Calculated properties

Ba₃P₆O₆N₈ [P3̄, No. 147], C-for-O substitution (CO) by r²SCAN with HSE06 band edges (remark: further charges may be stable) → emission FWHM at 300 K for electron capture in charge state 0 0.65 eV
hexagonal CdS, Cl-for-S substitution (ClS), in the growth environment that most promotes this defect by r²SCAN+rVV10 with HSE06 band edges (remark: further charges may be stable) → formation energy (charge +1, Fermi level at VBM) -1.29 eV, formation energy (charge 0, Fermi level at VBM) 0.91 eV
cubic Dy₂O₃, Al in an interstitial position (Alᵢ) by HSE06 → full width at half maximum of the emission band at 300 K for hole capture at charge +2 0.62 eV
Ca2BiVO6 [Cmc21], Ca on Bi's site by r²SCAN with HSE06 band edges (remark: further charges may be stable) → N_unpaired (q = +2) 1, N_unpaired (q = 0) 1, N_unpaired (q = -1) 0.00
Rb₅LiO₂Te [P4/mmm, No. 123], vacancy on the Te sublattice (VTe) by DD-RSH-CAM (remark: further charges may be stable) → (2+/1+) CTL above the VBM 1.92 eV, (2+/1+) CTL below the CBM 1.68 eV, (1+/0) CTL above the VBM 2.82 eV, (1+/0) CTL below the CBM 0.79 eV
Si₂(CN₂)N₂ [Aea2, No. 41], Ti in an interstitial position (Tiᵢ) by HSE06 → (0/1-) CTL above the VBM 3.87 eV, (0/1-) CTL below the CBM 1.93 eV, (1-/2-) CTL above the VBM 4.40 eV, (1-/2-) CTL below the CBM 1.40 eV
MgCd4Te5 [I-4m2], Cd on Mg's site, in the growth that favours it most by r²SCAN+rVV10 with HSE06 band edges → formation energy (charge 0, Fermi level at VBM) 0.00 eV
Sr₂Ge₂Se₅ [P2₁/c, No. 14], P-for-Se substitution (PSe), lattice site 4e (0.1, 0.09, 0.94), growth environment where the defect forms most readily by r²SCAN+rVV10 with HSE06 band edges → formation energy (charge +1, Fermi level at VBM) 0.04 eV, formation energy (charge -1, Fermi level at VBM) 1.95 eV
MgSc₂S₄ [Fd3̄m, No. 227] by r2SCAN → E_hull 0.0 meV per atom, atomisation energy per atom 5.15 eV/atom, mass per unit volume 2.66 g cm⁻³
xenotime TmPO₄(110) slab, outermost layer 2 O, subsurface TmP by r2SCAN → surface energy per unit area 1.14 J m⁻²
Pd(NO₃)₂ [P2₁/c, No. 14], vacancy on the O sublattice (VO), 4e site (0.33, 0.19, 0.96), in equilibrium with the decomposition products of the host by r²SCAN+rVV10 with HSE06 band edges → formation energy (charge 0, Fermi level at VBM) 0.74 eV, formation energy (charge -1, Fermi level at VBM) 3.61 eV
Pr₅Si₂O₈(SeO₃)₃F [P1̄, No. 2], Cl-for-O substitution (ClO), Wyckoff position 2i (0.36, 0.67, 0.09) by r²SCAN with HSE06 band edges → full width at half maximum of the emission band at 300 K for hole capture at charge -1 0.61 eV
In₄GeSb₂Te(001) slab [I4̄2m, No. 121], outermost layer half a layer of In, subsurface 2 Sb, from the bulk band edges by r²SCAN+rVV10 → ionization potential 4.54 eV
SrSnS₃(100) slab [Pnma, No. 62], outermost layer S, subsurface Sr, from the bulk band edges by HSE06 → ionization potential 6.44 eV
BaBi₂B₄O₁₀(102̄) slab [P2₁/c, No. 14], outermost layer O, subsurface B by r2SCAN → mean tensile surface stress (τ11 + τ22)/2 0.1 N/m
Mg₂CoRh₅B₂(110) slab [P4/mbm, No. 127], outermost layer half a layer of Co, subsurface MgRh₂ by r2SCAN → outward displacement of the outermost Co atoms relative to the slab centre -0.10 Å
B4 MgSe, neutral vacancy on the Se sublattice (VSe), selenium chemical potential at its upper limit by r²SCAN+rVV10 → energy of formation 4.51 eV
Y₄N₂Te₃(100) slab [P2₁/c, No. 14], outermost layer Te, subsurface Te and Y, from the bulk band edges by HSE06 → electron affinity 3.03 eV
Ag₂VO₂(AsO₄) [P1̄, No. 2], Si-for-As substitution (Si_As) by HSE06 → (0/1-) CTL above the VBM 0.52 eV, (0/1-) CTL below the CBM 2.38 eV
Sr₃Ge₂B₆O₁₆ [P1̄, No. 2], Al-for-Ge substitution (AlGe) by HSE06 (remark: further charges may be stable) → (0/1-) CTL above the VBM 0.78 eV, (0/1-) CTL below the CBM 5.82 eV
AgInTeS [Cc], (010) surface, ending in InTeS over Ag, from the bulk band edges by r²SCAN+rVV10 → electron affinity 4.85 eV
gamma-Ca2SiO4 [Pnma], (100) surface, ending in Ca over 2 O, from the bulk band edges by r2SCAN → electron affinity -0.04 eV
magnesite (MgCO3) [R-3c], O vacancy by r²SCAN with HSE06 band edges → zero-phonon energy for electron capture at a centre of charge +1 4.32 eV, dFC (electron capture, initial charge state +1) 1.96 eV, mean phonon energy of the q → q − 1 electron-capture transition with q = +1 109 meV, Huang–Rhys factor (lower bound) for electron capture in the +1 charge state 18.0, classical ΔEb for nonradiative electron capture at charge +1 0.71 eV, luminescence band maximum for radiative capture of an electron by the defect with charge +1 2.35 eV
MgGa2SiAs4 [I-42m], Mg vacancy by HSE06 → (1-/2-) CTL above the VBM 0.70 eV, (1-/2-) CTL below the CBM 0.85 eV